{"formula": "Br₄V", "sg": "Cmmm, orthorhombic", "case": "u: 7.0, double counting: following, kelvin: 600", "xc": "PBEsol+DMFT at 600 K with U = 7 eV, paramagnetic", "DMFT gap in the paramagnetic phase [eV]": 0.0, "DMFT mass enhancement": 3.2, "DMFT electronic specific heat coefficient per formula unit [mJ/(mol K²)]": 61.9, "largest long-lived local moment along one axis in paramagnetic DMFT [μ_B]": 1.2, "largest single-axis instantaneous local moment from dynamical mean-field theory [μ_B]": 1.84}
{"formula": "ScMn4Al8", "sg": "I4/mmm", "case": "double counting: fixed, kelvin: 600", "xc": "PBEsol+DMFT at 600 K with a fixed double counting, paramagnetic", "DMFT gap in the paramagnetic phase [eV]": 0.0, "DMFT mass enhancement": 2.7, "DMFT electronic specific heat coefficient per formula unit [mJ/(mol K²)]": 58.7, "largest long-lived local moment along one axis in paramagnetic DMFT [μ_B]": 1.5, "largest single-axis instantaneous local moment from dynamical mean-field theory [μ_B]": 2.42}